First-principles data

formula; symmetry; system; functional; remark; defect–defect interaction energy (negative if attractive) [eV]
orthorhombic Ga2 Ge3 Si31; Fmm2, No. 42; two solute atoms far from each other; HSE06 hybrid DFT; doubtful: it includes the strain energy of another functional's geometry; -0.042